SrAlO(BO₃) (P2₁2₁2₁) by DFT (r2SCAN) => volumetric mass density 3.95 g/cm^3, E_coh 6.38 eV atom⁻¹
Ca4MnO5 (R-3m) by r2SCAN+U => net spin moment 0.0 μB per atom
Mn₄InAl₃ (Pmmm) by DFT (r2SCAN) => max. atomic moment 3.46 Bohr magnetons, spontaneous magnetization 0.00 T, abs(P(E_F)) 0.0 %, energy of the lowest non-ferromagnetic order relative to the ferromagnetic state -78 meV per magnetic atom
BaCu₂TiS₄ (P2) by hybrid DFT (HSE06) => theoretical minimum direct band gap 2.67 eV
LiZr₂Sb₃ (P4̄m2) by DFT (r2SCAN) => volumetric mass density 6.67 g/cm^3, energy above the convex hull of competing phases 113 meV per atom, E_coh 4.06 eV atom⁻¹, Fermi-level density of states 0.33 per eV per atom
LaCO (C2/m) by DFT (r2SCAN) => mean atomic volume 17 A^3/atom
Be₃Ti₅Ta₂N₉ (R3m) by DFT (r2SCAN) => energy above the convex hull of competing phases 34 meV per atom
MoTcCl₇ (C2/m) by r2SCAN+U+rVV10 => E_f -1.1 eV atom⁻¹
LiLuOF2 (P21/m) by DFT (r2SCAN) => volumetric mass density 6.75 g/cm^3, energy above the convex hull of competing phases 55 meV per atom, E_coh 5.80 eV atom⁻¹
HoAsS (Pnma) by DFT-PBE => shear modulus of elasticity 58 GPa, Young's modulus E 141 GPa
Cs₆Fe₂O₅ (C2/m) by DFT (r2SCAN) => volumetric mass density 4.91 g/cm^3, energy above the convex hull of competing phases -9 meV per atom, E_coh 3.53 eV atom⁻¹
Li3Zn2B2O5(BO3) (Cm) by DFT (r2SCAN) => volumetric mass density 3.34 g/cm^3, E_coh 5.35 eV atom⁻¹
SrLaNiO₄ (Cmmm) by DFT (r2SCAN) => O₂ release energy 3.84 eV per molecule, mass loss as O₂ in the first decomposition step 1.6 %
BiAu₃I₆ (R3) by hybrid DFT (HSE06) => theoretical energy band gap 2.6 eV
BaMnO₂ (Pna2₁) by r2SCAN+U => net spin moment 0.0 μB per atom
UTc₂Sb (Fm3̄m) by DFT-PBE => mean atomic volume 18 A^3/atom
magnesium indium sulfide (Imma), gap: G0W0, wavelength: 450, thickness: 500 by DFT (r2SCAN) => theoretical Kane parameter E_p for the transition across the lowest direct bandgap 1.98 eV
CuZn2AlPo4 (Pmn21) by DFT (r2SCAN) => mean atomic volume 31 A^3/atom
Cs₃Rb₂Br₂Cl₃ (P4/mmm) by r2SCAN+rVV10 => E_f -2.2 eV atom⁻¹
CsCl-type PdZn, no spin by DFT (r2SCAN) => volumetric mass density 10.25 g/cm^3, E_coh 3.37 eV atom⁻¹, Fermi-level density of states 0.39 per eV per atom
lithium aluminum disulfide (P4₁2₁2) by r2SCAN+rVV10 => net spin moment 0.0 μB per atom
SnTe₂S₆ (P3̄) by r2SCAN+rVV10 => volumetric mass density 4.12 g/cm^3, energy above the convex hull of competing phases 36 meV per atom, E_coh 3.13 eV atom⁻¹
AgPb₂SbSe₄ (Cmmm) by r2SCAN+rVV10 => net spin moment 0.0 μB per atom
SrAl2Se4 (I-4) by DFT-PBE => E_f -1.2 eV atom⁻¹